First-principles data

* gaseous GeCl3(NMe2), name: trichloro(dimethylamino)germane: ωB97M-V//ωB97X-D3(BJ) Cl 3p component of the MO hosting the attached electron after geometry relaxation of the anion 42 %, Ge 4s component of the MO hosting the attached electron after geometry relaxation of the anion 27 %, Ge 4p component of the MO hosting the attached electron after geometry relaxation of the anion 17 %, N 2p component of the MO hosting the attached electron after geometry relaxation of the anion 7 %, excess-electron orbital RMS radius (optimised anion) 2.2 Å
* vacancy-compensated La-doped Hf₀.₅Zr₀.₅O₂ (monoclinic, P21/c) with 6.25% La on cation sites and 1.56% vacancies on O sites, clamped to the polar phase's (001) plane at +2% biaxial strain, in its own lowest orientation, one quasi-random Hf15Zr15La2O63 cell: r²SCAN+rVV10 calculated density 7.799 g/cm^3, ω_eff of the polar phonons 326 cm⁻¹
* Sr-deficient perovskite SrTiO₃ with 1 Sr-site vacancy and 2 Sr-site Y per 4 f.u., lowest arrangement found, stress-free, space group Pm, pseudocubic axes a ≤ b ≤ c: LDA (remark: not checked against measurements; omits the quantum motion that keeps real SrTiO3 non-polar; includes local shifts around the defects) average Ti polar off-centering along a 0.039 Å, mean Ti polar displacement along the b axis 0.128 Å, polar displacement parallel to c averaged over titanium sites 0.000 Å
* hydrogenated amorphous silicon nitride (SiN:H) with 20% H (modelled as Si44N62H26), one CO2 molecule, at one cell's lowest site, centred 2.26 Å from the nearest atom of the undisturbed glass, closest contact O to H 2.23 Å: rev-vdW-DF2 on r²SCAN+rVV10 geometries (remark: not checked against measurements; the glass is a bond-switching model; for the intact gas, which may also react with the glass) insertion energy (from the gas phase, negative when bound) -0.58 eV
* HfO₂(-111) (monoclinic, hydroxylated, 2.3 terminal OH nm⁻² + 2.3 bridging OH nm⁻²), Cl atom (bonded to Si, and to Hf of the surface) of intact adsorbed SiMe3Cl, coverage 0.76 per nm²: PBEsol ΔSCF on r²SCAN+rVV10 geometries (remark: not checked against measurements; at best metastable, as a reacted form is lower) ΔEB(Cl 2p3/2) vs. Si-bound Cl in SiMe3Cl(g) -0.12 eV
* the gas-phase dissociative electron attachment e⁻ + Al(O2CH)2 → Al(O2CH) + O2CH⁻: CCSD(T)//ωB97X-D3(BJ) (remark: not checked against measurements) 0 K thermochemical limit for the reaction 0.41 eV
* the 180° domain wall on (21-30) in wurtzite Ga0.815Sc0.185N, an IDB* with a kink every 2½ cells, whose step moves those kinks, one random arrangement of 216 sites: r²SCAN+rVV10 (remark: not checked against measurements) domain wall formation energy (DWE) 297 mJ/m²
* MoCl on the (110) surface of molybdenum precovered with 6.2 iodine atoms per nm², 1.12 nm² cell: rev-vdW-DF2 shortest Mo_ads–Mo_surf distance 2.39 Å, d_Mo–Cl of the adsorbed species 2.34 Å
* bare (110)-oriented rutile GeO₂ surface, etch step HCl(g) → Cl (on 1 Ge) + H (on 1 O) (HCl splitting its H-Cl bond, starting over Ge and O), 1.07 nm² cell: HSE06-D3(BJ)//r²SCAN+rVV10 (remark: sensitive to the slab's thickness) theoretical pre-reaction bandgap of the thin slab with surface states 3.49 eV, vacuum-referenced highest occupied eigenvalue of the slab prior to the step -9.17 eV, lowest unoccupied level of the slab relative to the vacuum level before reaction -5.68 eV, theoretical electronic band gap of the product-adsorbed thin slab, with surface states included 3.54 eV
* Ni + Sn system (two neutral atoms in free space), lowest electronic state found, spin-unrestricted: scalar-relativistic r²SCAN ⟨S²⟩ at 2.2 Å 0.55
* MoONCl₂* → MoONCl* + Cl* on the Mo/N-terminated β-Mo₂N(001) surface: harmonic transition-state theory on rev-vdW-DF2 (remark: this method missed its lab check on barriers) log10 of the forward rate constant in s⁻¹ at 200 °C 11.3, log10 of the forward rate constant in s⁻¹ at 300 °C 11.5, log10 of the forward rate constant in s⁻¹ at 400 °C 11.7, log₁₀(k_−1/s⁻¹), reverse step, per site with θ = 1 for each reacting adsorbate, T = 300 °C 10.4
* atomic O adsorbed on α-cristobalite SiO2(101) with 4.9 Si-H per nm², coverage 0.61 per nm²: RPBE-D3//r²SCAN+rVV10 (remark: not checked against measurements; at best metastable, as a reacted form is lower in r2SCAN+rVV10; a bond of the surface opens) adsorption energy, defined as E(adsorbate/surface) − E(surface) − E(free adsorbate) -1.30 eV, Ead referenced to 0.5 O₂ 1.59 eV